A v(Ti)× center (14-fold site) in ordered Zr0.25Ti0.75Si2 [C222] (36 atoms per supercell) was studied in PBEsol, where its DOS within ~0.4 eV of EF equals 0.410 states/eV per atom.
Within PBE, a neutral Cu-on-Mo antisite in WMoCuAl5 [P4/mmm] (32-atom cell) is found to have a DOS within ~0.4 eV of EF of 0.275 states/eV per atom.
BaGa5 [P6/mmm] was studied in PBEsol (remark: doubtful), where its DOS within ~0.4 eV of EF equals 0.442 states/eV per atom.
Within r2SCAN, Ag substituting for Cu in CuAlSiSe4 [C2] (1 in 6) (remark: doubtful) is found to have a DOS within ~0.4 eV of EF of 0.247 states/eV per atom.
Within PBE, an As(Sn) center (site 3 of 4) in ordered Ge0.2Sn0.8 [C2/m] (1-in-24 replacement) is found to have a DOS within ~0.4 eV of EF of 0.151 states/eV per atom.
Within RPBE, Co6 Ge1 Mg1 Si5 [P-6m2] is found to have a DOS within ~0.4 eV of EF of 0.478 states/eV per atom.
Within r2SCAN, a v(Al)× center (site 4 of 8) in Al8 Mo1 Ti3 [Imm2] (24 atoms per supercell) is found to have a DOS within ~0.4 eV of EF of 0.532 states/eV per atom.
A Nb(i)× center in Ba2 Nb1 O6 Zr1 [P4/mmm] (30 atoms per supercell) was studied in PW91 (remark: doubtful), where its DOS within ~0.4 eV of EF equals 0.255 states/eV per atom.
Within PBEsol, Mo1 Se1 Te1 [Pmn2_1] is found to have a DOS within ~0.4 eV of EF of 0.341 states/eV per atom.
Within PBEsol, Bi2RuFeO6 [R3] is found to have a DOS within ~0.4 eV of EF of 0.694 states/eV per atom, a spin polarisation near the Fermi level of -3.70 % and a largest on-site spin moment of 3.598 μB.
A Ta(Hf)× center in C3 Hf1 Ta2 [I4/mmm] (30 atoms per supercell) was studied in PBE, where its DOS within ~0.4 eV of EF equals 0.294 states/eV per atom.
A Nb(Ti) center (site 2 of 3) in ordered Zr0.25Ti0.75Si [Pm] (1-in-12 replacement) was studied in PBE, where its DOS within ~0.4 eV of EF equals 0.409 states/eV per atom.
Within r2SCAN, a B(C) center (site 7 of 7) in C7 Ge1 Si8 [Pm] (7.14% B-doped) is found to have a DOS within ~0.4 eV of EF of 0.028 states/eV per atom.
An Al(Si) center (next to 4 Hf, 2 Si and 3 Ti) in ordered Hf0.5Ti0.5Si [P2_1/m] (25% Al-doped) was studied in revTPSS, where its DOS within ~0.4 eV of EF equals 0.443 states/eV per atom.
Ge1 In2 Te4 [R3m] was studied in r2SCAN, where its DOS within ~0.4 eV of EF equals 0.228 states/eV per atom.
Within r2SCAN, a Cd(Ca) center in tr6-CaSi2 (1-in-8 replacement) is found to have a DOS within ~0.4 eV of EF of 0.171 states/eV per atom.
C2 Mo3 N2 Ti1 [P3m1] was studied in LDA, where its DOS within ~0.4 eV of EF equals 0.457 states/eV per atom and its largest on-site spin moment equals 0.000 μB.
A v(Ga)× center (3-fold site) in Au1 Ga8 Sb1 [C2] (30 atoms per supercell) was studied in PBE, where its DOS within ~0.4 eV of EF equals 0.406 states/eV per atom.
Al1 Ga1 O6 Ti2 [R3] was studied in SCAN, where its DOS within ~0.4 eV of EF equals 0.474 states/eV per atom, its spin polarisation near the Fermi level equals 99.82 % and its largest on-site spin moment equals 0.910 μB.
Li3TlTe3 [Pm-3m] was studied in PBEsol (remark: doubtful), where its DOS within ~0.4 eV of EF equals 0.347 states/eV per atom.
C substituting for N (next to 1 Nb and 4 Ta) in Ta5NbN6 [P-62m] (5.56% C) was studied in PBEsol, where its DOS within ~0.4 eV of EF equals 0.094 states/eV per atom.
Co1 Sc1 Sn1 [Fmmm] was studied in LDA, where its DOS within ~0.4 eV of EF equals 1.026 states/eV per atom and its largest on-site spin moment equals 0.000 μB.
B1 W2 [I4/mcm] was studied in PBE, where its DOS within ~0.4 eV of EF equals 0.541 states/eV per atom.
Within r2SCAN, a v(Ta)× center in anti-CdI2-type Ta2C (27-atom simulation cell, -1.5% equibiaxial strain parallel to (0001)) is found to have a DOS within ~0.4 eV of EF of 0.333 states/eV per atom.